Computed values

At the SOGGA level, CaY2Au2CuIn3(110) (Amm2, No. 38) (7.1 Å film) (remark: doubtful) shows a DOS near E_F (about ±0.2 eV) of 0.546 states/eV per atom.

At the DFT-PBEsol level, Pd2ZnIn2(100) (P4/mbm, No. 127) (6.9 Å film) (remark: doubtful) shows a DOS near E_F (about ±0.2 eV) of 0.482 states/eV per atom.

According to optB88-vdW, a film, in (100) orientation, of HfPt2Cu (about 8 Å thick ({110} on the underlying tetragonal axes), with Zn for the outermost Cu) has a DOS near E_F (about ±0.2 eV) of 0.798 states/eV per atom.

According to MS-B86bl, LuPb2(101) (I4/mmm, No. 139) (10.9 Å film) (remark: doubtful) has a DOS near E_F (about ±0.2 eV) of 0.826 states/eV per atom.

According to DFT-PBEsol, Pt4AuCu(110) (P4/mmm, No. 123) (3.9 Å film) has a DOS near E_F (about ±0.2 eV) of 1.734 states/eV per atom.

At the r²SCAN+SOC level, ZrNb2N(100) (P4/nmm, No. 129) (4.9 Å film) shows a DOS near E_F (about ±0.2 eV) of 0.698 states/eV per atom.

According to hybrid DFT (HSE06), Ti5CrN6(010) (C2/m, No. 12) (8.9 Å film) (remark: not the ground state) has a DOS near E_F (about ±0.2 eV) of 0.177 states/eV per atom, an electron spin polarization in an energy window around E_F of -23.30 % and a largest on-site spin moment of 2.372 μ_B.

At the v2-sregTM level, Fr3As(0001) (P63/mmc, No. 194) (17.0 Å film) shows a DOS near E_F (about ±0.2 eV) of 0.784 states/eV per atom.

At the MS-PBEl level, ZrRuIn(110) (Cmcm, No. 63) (8.1 Å film) shows a DOS near E_F (about ±0.2 eV) of 0.628 states/eV per atom.

According to DFT (r2SCAN), MgRuNiAl(110) (F-43m, No. 216) (8.4 Å film) (remark: doubtful) has a DOS near E_F (about ±0.2 eV) of 0.704 states/eV per atom.

At the MS1 level, BaSr2Cu (R-3m, No. 166) shows a DOS near E_F (about ±0.2 eV) of 1.081 states/eV per atom and a Fermi-surface average of v_F of 2.545 10⁵ m/s.

According to DFT-PBEsol, Mn3Ir(111) (Pm-3m, No. 221) (6.2 Å film) (remark: doubtful) has a DOS near E_F (about ±0.2 eV) of 1.028 states/eV per atom and an electron spin polarization in an energy window around E_F of 1.67 %.